Computed values

1. Ga6NAs4Sb (Cm): PBEsol density of states within about 0.4 eV of the Fermi energy 0.114 states/eV per atom
2. yttrium tetraboride (P4/mbm), N substitutional on B (site 1 of 3), 1 out of 32: r²SCAN density of states within about 0.4 eV of the Fermi energy 0.126 states/eV per atom
3. barium chromate(V) (R-3m), Mn substitutional on Cr, 1 out of 4: r²SCAN density of states within about 0.4 eV of the Fermi energy 0.303 states/eV per atom, spin polarization around the Fermi energy 99.99 %, net spin magnetic moment per cell 5 Bohr magnetons, highest spin moment of any atom 1.672 Bohr magnetons
4. Ni6ZnSn (P-6m2), Ag substituting for Ni (site 2 of 2), 1 in 18: v2-sregTM density of states within about 0.4 eV of the Fermi energy 0.964 states/eV per atom, highest spin moment of any atom 0.221 Bohr magnetons
5. Ca2Mg3Ga (R-3m), Zn substituting for Ga, 1 in 4: HSE06 density of states within about 0.4 eV of the Fermi energy 0.496 states/eV per atom
6. MoAl5 (R-3c): optB88-vdW density of states within about 0.4 eV of the Fermi energy 0.255 states/eV per atom
7. Sr3MgY3S8 (R-3m), neutral Y-site vacancy, 30 atoms per supercell: HSE06 density of states within about 0.4 eV of the Fermi energy 0.195 states/eV per atom
8. MgRh2Ni (I-4m2), neutral Mg-on-Rh antisite (site 1 of 2), 32-atom cell: HISS density of states within about 0.4 eV of the Fermi energy 0.451 states/eV per atom